Calculated properties

crystal & space group & system & functional & remark & result \\
\hline
sinoite (Si$_{2}$N$_{2}$O) & - & copper at the silicon position, total spin moment of 3 μB in the 0 charge state and 2 μB in the -1 charge state & DD-r2SCAN + one-dimensional multiphonon theory with HSE06 coupling & a real capture probably passes through an excited state; from an extrapolated curve; near or past the s-wave limit, so it only shows fast capture; depends on where the coupling is taken; such values missed their lab check badly, and real capture can be far faster & direct multiphonon capture cross-section at 300 K (hole capture at charge -1) 7.5e-15 cm² \\
zinc-blende GaP & F-43m & Ni on Ga's site, net spin 2 μB at charge -1 and 1 μB at charge -2 & HISS + one-dimensional multiphonon theory with HSE06 coupling & other routes probably dominate; such values missed their lab check badly, and real capture can be far faster & direct multiphonon capture cross-section at 300 K (electron capture at charge -1) 9.2e-23 cm² \\
cubic Y$_{2}$O$_{3}$ & Ia$\bar{3}$, #206 & oxygen self-interstitial, total spin moment of 1 μB in the -1 charge state and 0 μB in the -2 charge state & HISS + one-dimensional multiphonon theory with HSE06 coupling & one charge is never the lowest (negative U); the host also self-traps holes; from an extrapolated curve; near or past the s-wave limit, so it only shows fast capture; depends on where the coupling is taken; such values missed their lab check badly, and real capture can be far faster & direct multiphonon capture cross-section at 300 K (hole capture at charge -2) 4.9e-14 cm² \\
tetragonal TiSrO$_{3}$ & - & copper at the titanium position, total spin moment of 2 μB in the -1 charge state and 1 μB in the -2 charge state & r2SCAN + one-dimensional multiphonon theory with HSE06 coupling & depends on the cell's size; may include a distortion of the host itself; other routes probably dominate; such values missed their lab check badly, and real capture can be far faster & direct multiphonon capture cross-section at 300 K (hole capture at charge -2) 4e-15 cm² \\
ordered Hf$_{0.5}$Zr$_{0.5}$O$_{2}$ & Pc, #7 & vacant oxygen site next to lanthanum at the zirconium position, at an O site coordinated by 1 Hf and 2 Zr (mean distance 2.11 Å), magnetic moment 1 μB in charge state -2 and 0 μB in charge state -3 & DD-r2SCAN + one-dimensional multiphonon theory with HSE06 coupling & one charge is never the lowest (negative U); such values missed their lab check badly, and real capture can be far faster & direct multiphonon capture cross-section at 300 K (electron capture at charge -2) 1.4e-18 cm² \\
beta-Si$_{3}$N$_{4}$ & P6$_{3}$/m, #176 & phosphorus at the silicon position next to germanium at the silicon position, total spin moment of 1 μB in the -2 charge state and 0 μB in the -3 charge state & r2SCAN + one-dimensional multiphonon theory with HSE06 coupling & it has rearranged away from the named sites; one charge is never the lowest (negative U); the pair isn't bound at some charges; the repulsion is overstated; such values missed their lab check badly, and real capture can be far faster & direct multiphonon capture cross-section at 300 K (electron capture at charge -2) 5.4e-21 cm² \\
4H-SiC & P63mc & vanadium (V, which isn't a vacancy) on Si's site next to a vacancy of C, on the hexagonal site of C and the hexagonal site of Si, net spin 2 μB at charge +1 and 1 μB at charge 0 & r2SCAN + one-dimensional multiphonon theory with HSE06 coupling & the spin is unsure; such values missed their lab check badly, and real capture can be far faster & direct multiphonon capture cross-section at 300 K (hole capture at charge 0) 3.5e-17 cm² \\
cubic CaF$_{2}$ & - & interstitial hydrogen atom, total spin moment of 1 μB in the 0 charge state and 0 μB in the -1 charge state & DD-r2SCAN + one-dimensional multiphonon theory with HSE06 coupling & one charge is never the lowest (negative U); such values missed their lab check badly, and real capture can be far faster & direct multiphonon capture cross-section at 300 K (electron capture at charge 0) 6.9e-22 cm² \\
quartz (SiO$_{2}$) & P3$_{2}$21, #154 & zirconium at the silicon position next to arsenic at the silicon position, total spin moment of 1 μB in the 0 charge state and 0 μB in the -1 charge state & HSE06 + one-dimensional multiphonon theory & one charge is never the lowest (negative U); from an extrapolated curve; other routes probably dominate; such values missed their lab check badly, and real capture can be far faster & direct multiphonon capture cross-section at 300 K (hole capture at charge -1) 7.8e-20 cm²; direct multiphonon capture cross-section at 150 K (hole capture at charge -1) 3.1e-20 cm²; direct multiphonon capture cross-section at 450 K (hole capture at charge -1) 2.6e-19 cm²; direct multiphonon capture coefficient at 300 K (hole capture at charge -1) 4.5e-13 cm³/s; activation energy of the capture cross-section near 300 K (hole capture at charge -1) 0.06 eV \\
diamond cubic Si & - & interstitial ruthenium atom, total spin moment of 1 μB in the +1 charge state and 2 μB in the 0 charge state & HSE06 + one-dimensional multiphonon theory & from an extrapolated curve; other routes probably dominate; such values missed their lab check badly, and real capture can be far faster & direct multiphonon capture cross-section at 300 K (hole capture at charge 0) 4.9e-18 cm²; direct multiphonon capture cross-section at 150 K (hole capture at charge 0) 3.6e-18 cm²; direct multiphonon capture cross-section at 450 K (hole capture at charge 0) 5.7e-18 cm²; direct multiphonon capture coefficient at 300 K (hole capture at charge 0) 7.6e-11 cm³/s; activation energy of the capture cross-section near 300 K (hole capture at charge 0) 0.01 eV \\
ZnGaInO$_{4}$ & P2/m, #10 & vacant gallium site next to tin at the gallium position, no cation disorder, net spin moment per supercell 2 μB in charge state 0 and 1 μB in charge state -1 & HSE06 + one-dimensional multiphonon theory & one charge is never the lowest (negative U); the spin is unsure; the carrier changes its orbital on the way; from an extrapolated curve; such values missed their lab check badly, and real capture can be far faster & direct multiphonon capture cross-section at 300 K (electron capture at charge 0) 2.8e-17 cm²; direct multiphonon capture cross-section at 150 K (electron capture at charge 0) 1.1e-17 cm²; direct multiphonon capture cross-section at 450 K (electron capture at charge 0) 5e-17 cm²; direct multiphonon capture coefficient at 300 K (electron capture at charge 0) 6.6e-10 cm³/s; activation energy of the capture cross-section near 300 K (electron capture at charge 0) 0.04 eV \\
wurtzite ZnO & P63mc & Tc on Zn's site, net spin 2 μB at charge +3 and 1 μB at charge +2 & HISS + one-dimensional multiphonon theory with HSE06 coupling & the spin is unsure; the repulsion is overstated; such values missed their lab check badly, and real capture can be far faster & direct multiphonon capture cross-section at 300 K (hole capture at charge +2) 8.2e-24 cm² \\
rutile GeO$_{2}$ & - & copper at the germanium position, total spin moment of 3 μB in the 0 charge state and 2 μB in the -1 charge state & HISS + one-dimensional multiphonon theory with HSE06 coupling & the carrier changes its orbital on the way; from an extrapolated curve; near or past the s-wave limit, so it only shows fast capture; such values missed their lab check badly, and real capture can be far faster & direct multiphonon capture cross-section at 300 K (hole capture at charge -1) 9.3e-13 cm² \\
α-Al$_{2}$O$_{3}$ & - & rhenium at the aluminum position, total spin moment of 2 μB in the +2 charge state and 3 μB in the +1 charge state & HISS + one-dimensional multiphonon theory with HSE06 coupling & depends on where the coupling is taken; such values missed their lab check badly, and real capture can be far faster & direct multiphonon capture cross-section at 300 K (hole capture at charge +1) 2.6e-21 cm² \\
α-GaN & - & cadmium at the gallium position next to calcium at the gallium position, total spin moment of 1 μB in the -1 charge state and 0 μB in the -2 charge state, with a metastable structure in the -2 charge state & HSE06 + one-dimensional multiphonon theory & the pair isn't bound at some charges; from an extrapolated curve; other routes probably dominate; such values missed their lab check badly, and real capture can be far faster & direct multiphonon capture cross-section at 300 K (hole capture at charge -2) 6.1e-17 cm²; direct multiphonon capture cross-section at 150 K (hole capture at charge -2) 3.7e-17 cm²; direct multiphonon capture cross-section at 450 K (hole capture at charge -2) 1.4e-16 cm²; direct multiphonon capture coefficient at 300 K (hole capture at charge -2) 6.1e-10 cm³/s; activation energy of the capture cross-section near 300 K (hole capture at charge -2) 0.04 eV \\
cubic GaAs & - & interstitial hydrogen atom next to a vacant arsenic site, total magnetization 0 μB (charge 0) and 1 μB (charge -1), defect in a metastable atomic configuration at charges 0 and -1 & r2SCAN + one-dimensional multiphonon theory with HSE06 coupling & one charge is never the lowest (negative U); the carrier changes its orbital on the way; from an extrapolated curve; other routes probably dominate; such values missed their lab check badly, and real capture can be far faster & direct multiphonon capture cross-section at 300 K (hole capture at charge -1) 2.8e-23 cm² \\